DFT results

Task: estimate the rev-vdW-DF2 result for the AlH(CH3) adsorbate on the NiAl(110) slab with mixed Al–Ni termination and a pre-existing adlayer of 3.2 CH2CHCH2 units per nm² (surface cell area 0.94 nm²).
Answer: smallest bond length between Al of the adsorbate and Ni of the surface 2.32 Å, shortest bond between an Al atom of the adsorbate and an Al atom of the surface 2.79 Å, smallest bond length between H of the adsorbate and Ni of the surface 1.58 Å, Al-C bond length of the adsorbed species 1.97 Å, C-H bond length of the adsorbed species 1.10 Å and Al-H bond length of the adsorbed species 1.82 Å